1. InGaZnO4 (amorphous), O atom (bonded to 1 Ga and 2 Zn at 1.83 to 1.92 Å), no defects, quench #3: r²SCAN (remark: such values missed their lab check; a learned potential made the glass) ¹⁷O quadrupole coupling constant (C_Q) 5.83 MHz, electric field gradient asymmetry parameter 0.36